With ωB97M-V/SMD//B3LYP-D4 with 12 explicit outer waters plus a DLPNO-CCSD(T) correction found without them, we obtain for the formation of [Zr(NH3)(OH)4(H2O)] and H2O from [Zr(OH)4(H2O)2] and NH3 in aqueous solution (remark: not checked against measurements, and ωB97M-V/SMD's mean absolute error on binding constants is 1.8 log units) a log10 of the equilibrium constant at 25 °C of 2.2.